DFT results

S diffusion along the (11-22)[1-100] symmetric tilt grain boundary in hcp Ru
functional: DFT (r2SCAN)
remark: this method missed its lab check
energy of the substitutional S above the most stable state of S there: 0.00 eV
energy of the pair of substitutional S and a vacancy on Ru sites above the most stable state of S there: 1.12 eV
energy of the S interstitial or interstitialcy above the most stable state of S there: 0.24 eV